First-principles data

B3LYP-D4/C-PCM with 12 explicit outer waters gives aqueous [Cd(C3H2O4)(H2O)6] (capped trigonal prismatic, singlet, ligand bound by 1 carboxyl O; ligand, in any protonation state: malonate) a mean Cd–O_carboxyl distance of 2.409 Å, an average cadmium–water bond length of 2.422 Å, a number of hydrogen bonds donated to outer-sphere water molecules of 8 and a number of HOH···solute hydrogen bonds from the outer waters of 8.